{"compound": "vapor-phase ligand metathesis of Al(C2H5)3 with SiH2Cl2 giving Al(C2H5)2Cl and SiH2ClCH2CH3", "method": "transition-state theory with Eckart tunneling on PW6B95-D3(BJ)//ωB97X-D3(BJ)", "remark": "not checked against measurements", "common logarithm of the high-pressure limiting rate coefficient in cm³ molecule⁻¹ s⁻¹ at 100 °C": -21.2, "common logarithm of the high-pressure limiting rate coefficient in cm³ molecule⁻¹ s⁻¹ at 200 °C": -20.1, "common logarithm of the high-pressure limiting rate coefficient in cm³ molecule⁻¹ s⁻¹ at 300 °C": -19.3, "common logarithm of the high-pressure limiting rate coefficient in cm³ molecule⁻¹ s⁻¹ at 400 °C": -18.7}
{"compound": "the gas-phase reaction MoO2Br2 + C6H5OH → MoO(OC6H5)(OH)Br2", "system": "second reactant: a molecular model of a phenolic hydroxyl; surface modeled: an oxidised carbon mask, or a resist", "method": "transition-state theory with Eckart tunneling on ωB97M-V//ωB97X-D3(BJ)", "remark": "not checked against measurements", "common logarithm of the high-pressure limiting rate coefficient in cm³ molecule⁻¹ s⁻¹ at 100 °C": -25.9, "common logarithm of the high-pressure limiting rate coefficient in cm³ molecule⁻¹ s⁻¹ at 200 °C": -23.9, "common logarithm of the high-pressure limiting rate coefficient in cm³ molecule⁻¹ s⁻¹ at 300 °C": -22.5, "common logarithm of the high-pressure limiting rate coefficient in cm³ molecule⁻¹ s⁻¹ at 400 °C": -21.5}
{"compound": "the gas-phase ligand exchange Si(CH3)3(N(CH3)2) + BH3 → SiH(CH3)2(N(CH3)2) + BH2CH3", "method": "transition-state theory with Eckart tunneling on PW6B95-D3(BJ)//ωB97X-D3(BJ)", "remark": "not checked against measurements", "common logarithm of the high-pressure limiting rate coefficient in cm³ molecule⁻¹ s⁻¹ at 100 °C": -19.0, "common logarithm of the high-pressure limiting rate coefficient in cm³ molecule⁻¹ s⁻¹ at 200 °C": -18.1, "common logarithm of the high-pressure limiting rate coefficient in cm³ molecule⁻¹ s⁻¹ at 300 °C": -17.4, "common logarithm of the high-pressure limiting rate coefficient in cm³ molecule⁻¹ s⁻¹ at 400 °C": -17.0}
{"compound": "oxidative addition reaction Ir(CH2CHCH2)(CO)2 + Si2H6 → Ir(CH2CHCH2)(SiH3)2(CO)2 in the gas phase", "method": "transition-state theory with Eckart tunneling on PBE0-D3(BJ)//ωB97X-D3(BJ)", "remark": "the same calculation in ωB97M-V missed its lab check on rates; may be far slower at low pressure", "common logarithm of the high-pressure limiting rate coefficient in cm³ molecule⁻¹ s⁻¹ at 100 °C": -18.2, "common logarithm of the high-pressure limiting rate coefficient in cm³ molecule⁻¹ s⁻¹ at 200 °C": -17.5, "common logarithm of the high-pressure limiting rate coefficient in cm³ molecule⁻¹ s⁻¹ at 300 °C": -17.0, "common logarithm of the high-pressure limiting rate coefficient in cm³ molecule⁻¹ s⁻¹ at 400 °C": -16.7}
{"compound": "the gas-phase abstraction Rh(C2H4)2(acac) + OH → Rh(CH3C(O)CHC(CH2)O)(C2H4)2 + H2O", "system": "acac: acetylacetonate", "method": "transition-state theory with Eckart tunneling on ωB97M-V//ωB97X-D3(BJ)", "remark": "not checked against measurements", "common logarithm of the high-pressure limiting rate coefficient in cm³ molecule⁻¹ s⁻¹ at 100 °C": -13.1, "common logarithm of the high-pressure limiting rate coefficient in cm³ molecule⁻¹ s⁻¹ at 200 °C": -13.0, "common logarithm of the high-pressure limiting rate coefficient in cm³ molecule⁻¹ s⁻¹ at 300 °C": -12.9, "common logarithm of the high-pressure limiting rate coefficient in cm³ molecule⁻¹ s⁻¹ at 400 °C": -12.8}
{"compound": "the gas-phase addition MoO2F2 + H2O → MoO(OH)2F2", "method": "transition-state theory with Eckart tunneling on ωB97M-V//ωB97X-D3(BJ)", "remark": "not checked against measurements; may be far slower at low pressure", "common logarithm of the high-pressure limiting rate coefficient in cm³ molecule⁻¹ s⁻¹ at 100 °C": -21.7, "common logarithm of the high-pressure limiting rate coefficient in cm³ molecule⁻¹ s⁻¹ at 200 °C": -20.1, "common logarithm of the high-pressure limiting rate coefficient in cm³ molecule⁻¹ s⁻¹ at 300 °C": -19.0, "common logarithm of the high-pressure limiting rate coefficient in cm³ molecule⁻¹ s⁻¹ at 400 °C": -18.2}
{"compound": "gas-phase reaction CH3CH2SH + cyclo[CH2SiH2CH2SiH2] → CH3CH2SSiH2CH2SiH2CH3", "system": "second reactant: a molecular model of a carbosilane ring of two Si; surface modeled: a low-k organosilicate", "method": "transition-state theory with Eckart tunneling on PBE0-D3(BJ)//ωB97X-D3(BJ)", "remark": "not checked against measurements", "common logarithm of the high-pressure limiting rate coefficient in cm³ molecule⁻¹ s⁻¹ at 100 °C": -35.5, "common logarithm of the high-pressure limiting rate coefficient in cm³ molecule⁻¹ s⁻¹ at 200 °C": -31.2, "common logarithm of the high-pressure limiting rate coefficient in cm³ molecule⁻¹ s⁻¹ at 300 °C": -28.4, "common logarithm of the high-pressure limiting rate coefficient in cm³ molecule⁻¹ s⁻¹ at 400 °C": -26.3}
{"compound": "gas-phase silylation Rh(C2H4)2(acac) + SiH4 → Rh(C2H4)2(SiH3) + Hacac", "system": "Hacac: acetylacetone (enol), acac: acetylacetonate", "method": "transition-state theory with Eckart tunneling on PW6B95-D3(BJ)//ωB97X-D3(BJ)", "remark": "not checked against measurements", "common logarithm of the high-pressure limiting rate coefficient in cm³ molecule⁻¹ s⁻¹ at 100 °C": -26.7, "common logarithm of the high-pressure limiting rate coefficient in cm³ molecule⁻¹ s⁻¹ at 200 °C": -23.6, "common logarithm of the high-pressure limiting rate coefficient in cm³ molecule⁻¹ s⁻¹ at 300 °C": -21.5, "common logarithm of the high-pressure limiting rate coefficient in cm³ molecule⁻¹ s⁻¹ at 400 °C": -20.0}
{"compound": "gas-phase formation of MoO(NH2NH)Cl3 and HCl from MoOCl4 and N2H4 by protonolysis", "method": "transition-state theory with Eckart tunneling on ωB97M-V//ωB97X-D3(BJ)", "remark": "this method missed its lab check on rates; overstated, as the saddle lies below the reactants", "common logarithm of the high-pressure limiting rate coefficient in cm³ molecule⁻¹ s⁻¹ at 100 °C": -10.0, "common logarithm of the high-pressure limiting rate coefficient in cm³ molecule⁻¹ s⁻¹ at 200 °C": -10.9, "common logarithm of the high-pressure limiting rate coefficient in cm³ molecule⁻¹ s⁻¹ at 300 °C": -11.5, "common logarithm of the high-pressure limiting rate coefficient in cm³ molecule⁻¹ s⁻¹ at 400 °C": -12.0}
{"compound": "gas-phase reaction Ru(C2H5)Cp(CO) + Si(OH)(OSiH3)3 → RuH(OSi(OSiH3)3)(C2H5)Cp(CO)", "system": "second reactant: a molecular model of a lone silanol; surface modeled: silica", "method": "transition-state theory with Eckart tunneling on PBE0-D3(BJ)//ωB97X-D3(BJ)", "remark": "not checked against measurements", "common logarithm of the high-pressure limiting rate coefficient in cm³ molecule⁻¹ s⁻¹ at 100 °C": -26.2, "common logarithm of the high-pressure limiting rate coefficient in cm³ molecule⁻¹ s⁻¹ at 200 °C": -24.4, "common logarithm of the high-pressure limiting rate coefficient in cm³ molecule⁻¹ s⁻¹ at 300 °C": -23.2, "common logarithm of the high-pressure limiting rate coefficient in cm³ molecule⁻¹ s⁻¹ at 400 °C": -22.3}
{"compound": "the gas-phase abstraction Ir(MeCp)(cod) + CH3 → Ir(cyclo[CH2CH2CHCHCH2CHCHCH])(MeCp) + CH4", "system": "cod: 1,5-cyclooctadiene", "method": "transition-state theory with Eckart tunneling on ωB97M-V//ωB97X-D3(BJ)", "remark": "not checked against measurements", "common logarithm of the high-pressure limiting rate coefficient in cm³ molecule⁻¹ s⁻¹ at 100 °C": -17.9, "common logarithm of the high-pressure limiting rate coefficient in cm³ molecule⁻¹ s⁻¹ at 200 °C": -17.0, "common logarithm of the high-pressure limiting rate coefficient in cm³ molecule⁻¹ s⁻¹ at 300 °C": -16.4, "common logarithm of the high-pressure limiting rate coefficient in cm³ molecule⁻¹ s⁻¹ at 400 °C": -15.9}
{"compound": "formation of TiF3 and CH3F from TiF4 and CH3 via gas-phase abstraction", "method": "transition-state theory with Eckart tunneling on CCSD(T)//ωB97X-D3(BJ)", "remark": "not checked against measurements; its basis overbinds saddles with such heavy atoms, so the barrier is probably too low", "common logarithm of the high-pressure limiting rate coefficient in cm³ molecule⁻¹ s⁻¹ at 100 °C": -32.6, "common logarithm of the high-pressure limiting rate coefficient in cm³ molecule⁻¹ s⁻¹ at 200 °C": -28.3, "common logarithm of the high-pressure limiting rate coefficient in cm³ molecule⁻¹ s⁻¹ at 300 °C": -25.5, "common logarithm of the high-pressure limiting rate coefficient in cm³ molecule⁻¹ s⁻¹ at 400 °C": -23.4}
{"compound": "the gas-phase oxidative addition WCp2 + CH3OH → WH(CH3O)Cp2", "method": "transition-state theory with Eckart tunneling on ωB97M-V//ωB97X-D3(BJ)", "remark": "this method missed its lab check on rates; needs a change of spin, so may be far slower; may be far slower at low pressure; strong spin-orbit coupling is left out", "log10(k∞/cm³ molecule⁻¹ s⁻¹) at 100 °C on the singlet surface": -19.2, "log10(k∞/cm³ molecule⁻¹ s⁻¹) at 200 °C on the singlet surface": -18.4, "log10(k∞/cm³ molecule⁻¹ s⁻¹) at 300 °C on the singlet surface": -17.9, "log10(k∞/cm³ molecule⁻¹ s⁻¹) at 400 °C on the singlet surface": -17.4}
{"compound": "gas-phase reaction Hf(N(CH3)2)3Cp + cyclo[NHSiH2NHSiH2] → Hf(cyclo[NSiH2NHSiH2])(N(CH3)2)2Cp + HN(CH3)2", "system": "second reactant: a molecular model of a silazane ring of two Si; surface modeled: silicon nitride", "method": "transition-state theory with Eckart tunneling on PBE0-D3(BJ)//ωB97X-D3(BJ)", "remark": "not checked against measurements; a structure keeps a stray imaginary mode", "common logarithm of the high-pressure limiting rate coefficient in cm³ molecule⁻¹ s⁻¹ at 100 °C": -17.5, "common logarithm of the high-pressure limiting rate coefficient in cm³ molecule⁻¹ s⁻¹ at 200 °C": -17.3, "common logarithm of the high-pressure limiting rate coefficient in cm³ molecule⁻¹ s⁻¹ at 300 °C": -17.1, "common logarithm of the high-pressure limiting rate coefficient in cm³ molecule⁻¹ s⁻¹ at 400 °C": -17.0}
{"compound": "the gas-phase silylation SnCl4 + Si2H6 → Sn(SiH3)Cl3 + SiH3Cl", "method": "transition-state theory with Eckart tunneling on r²SCAN-D4//ωB97X-D3(BJ)", "remark": "not checked against measurements", "common logarithm of the high-pressure limiting rate coefficient in cm³ molecule⁻¹ s⁻¹ at 100 °C": -36.2, "common logarithm of the high-pressure limiting rate coefficient in cm³ molecule⁻¹ s⁻¹ at 200 °C": -31.5, "common logarithm of the high-pressure limiting rate coefficient in cm³ molecule⁻¹ s⁻¹ at 300 °C": -28.4, "common logarithm of the high-pressure limiting rate coefficient in cm³ molecule⁻¹ s⁻¹ at 400 °C": -26.2}
{"compound": "gas-phase formation of Pt(CH2CHCH2)(NH2NH) and CH3CHCH2 from Pt(CH2CHCH2)2 and N2H4 by protonolysis", "method": "transition-state theory with Eckart tunneling on PBE0-D3(BJ)//ωB97X-D3(BJ)", "remark": "the same calculation in ωB97M-V missed its lab check on rates", "common logarithm of the high-pressure limiting rate coefficient in cm³ molecule⁻¹ s⁻¹ at 100 °C": -20.9, "common logarithm of the high-pressure limiting rate coefficient in cm³ molecule⁻¹ s⁻¹ at 200 °C": -19.5, "common logarithm of the high-pressure limiting rate coefficient in cm³ molecule⁻¹ s⁻¹ at 300 °C": -18.5, "common logarithm of the high-pressure limiting rate coefficient in cm³ molecule⁻¹ s⁻¹ at 400 °C": -17.8}